DFT results

compound	symmetry	case	method	remark	result
baddeleyite (ZrO2)	-	Ag substitutional on Zr, q = -2, S = 1/2, approximately C1 symmetry	DD-PBE0 on HSE06 geometries	-	total net spin on silver atoms 0.51 electrons; total net spin on oxygen atoms 0.47 electrons; total net spin on zirconium atoms 0.01 electrons
4H-SiC	P63mc	Ag substitutional on Si, 4H, q = -1, S = 1, Si(h) site, approx. C_3v	r2SCAN on HSE06 geometries	-	total net spin on silver atoms 0.34 electrons; total net spin on carbon atoms 1.53 electrons; total net spin on silicon atoms 0.13 electrons
zinc-blende SiGe	F-43m	Ag on Si's site, an ordered alloy, charge 0, spin 1/2, about Cs symmetry	HSE06	not the lowest state that a search found; not HSE06's ground state; may be spin-contaminated; sensitive to the k-mesh	total net spin on silver atoms 0.14 electrons; total net spin on germanium atoms 0.60 electrons; total net spin on silicon atoms 0.26 electrons
argutite (GeO2)	-	Ag substitutional on Ge, charge 0, spin 1/2, about D2h symmetry	r2SCAN on HSE06 geometries	-	total net spin on silver atoms 0.41 electrons; total net spin on germanium atoms 0.01 electrons; total net spin on oxygen atoms 0.58 electrons